Simulation summary

Within r2SCAN+rVV10, the reaction O-H* + AlCl3 → O-AlCl2* + HCl (first ligand exchange) on hydroxylated ZrO2 (monoclinic) (001), 7.5 bridging OH/nm^2 (lateral cell area of 1.07 nm²) is found to have a bond distance of the new Al-O bond in the product state of 1.74 angstrom.
The reaction B-O-H* + AlMe3 → B-O-AlMe2* + CH4 (next cycle's ligand exchange; following O-H* + BCl3 → O-BCl2* + HCl and then O-BCl2* + H2O → O-BCl(OH)* + HCl and then O-BCl(OH)* + H2O → O-B(OH)2* + HCl; the grafted B is bonded to one O of the surface) on α-cristobalite SiO2(101) with 4.9 single silanols per nm² (1.63 nm² cell) was studied in r2SCAN+rVV10 (remark: other bonds change too), where its final-state Al–O bond length (new bond) equals 1.96 angstrom.